DFT-r2SCAN predicts that CaMgScAg<sub>3</sub> (I4/mmm) has a volume of 21.1 Å³ per atom.

M06-SX predicts that Al<sub>2</sub>PTaO<sub>8</sub> (Cmmm) has a calculated band gap of 3.70 eV.

TPSS gives FeGe (iron germanide) (Pm-3m) a density of states within about 0.4 eV of the Fermi level of 0.495 states/eV per atom.

PBEsol+U+D4 gives CaCu<sub>2</sub>SiS<sub>4</sub> (I-42m) a mean electron mass of 0.72 electron masses.